Calculated properties

vdW-DF-cx gives orthorhombic K2Li2SeS [Imma] a mixing enthalpy with respect to P4/nmm KLiSe and P4/nmm KLiS of 4.905 meV atom⁻¹.